{"compound": "NaSbSe2", "space_group": "P2/c", "method": "r2SCAN+rVV10", "ΔE_f [eV/atom]": -0.75}
{"compound": "Sr2MgP2", "space_group": "Ibam", "method": "HSE06", "ΔE_f [eV/atom]": -1.13}
{"compound": "Ca2Ag2Pb", "space_group": "Immm", "method": "r²SCAN", "ΔE_f [eV/atom]": -0.42}
{"compound": "BaMnSbF", "space_group": "R-3m", "method": "PBE", "ΔE_f [eV/atom]": -1.62}
{"compound": "Na5TlGa4", "space_group": "I41/a", "method": "r²SCAN", "ΔE_f [eV/atom]": -0.11}
{"compound": "Cu3CrF12", "space_group": "R-3", "method": "r2SCAN+U", "ΔE_f [eV/atom]": -2.01}
{"compound": "ZnBe2N2", "space_group": "P42/nmc", "method": "r²SCAN", "ΔE_f [eV/atom]": -0.82}
{"compound": "As8P8Te4", "space_group": "P-1", "system": "no spin", "method": "r²SCAN", "ΔE_f [eV/atom]": 0.03}